Calculated properties

scheelite-type SrMoO4 (No. 88) / DD-r2SCANH with spin-orbit coupling / calculated bandgap energy 6.7 eV
Zr2CoSi2 (C2/m) / r2SCAN meta-GGA / calculated bandgap energy 0.0 eV